When an O atom (bonded to 1 In, 1 Ga and 1 Zn; 2.98 Å from the defect) at an O vacancy holding one H (charge -1; as H on metal; the missing O was bonded to 2 In, 1 Ga and 1 Zn; nearest metals Zn at 1.8 Å, Ga at 1.9 Å, In at 2.0 Å, In at 2.6 Å and In at 3.8 Å) in amorphous InGaZnO4 of low density (5.24 g/cm³) is calculated with DFT-r2SCAN (remark: not checked against measurements; a learned potential made the glass; it may ionize in a larger cell; metals trap two of the electrons, and in HSE06 such forms are almost never as stable as charge +1; without the cell's charged background, about 0.2 eV higher per unit of positive charge; with the core hole its sign may differ), the initial-state ΔBE(O 1s) vs. the O mean in the defect-free film is -0.19 eV and the initial-state chemical shift of the O 1s XPS binding energy from the same atom's defect-free value is -0.45 eV.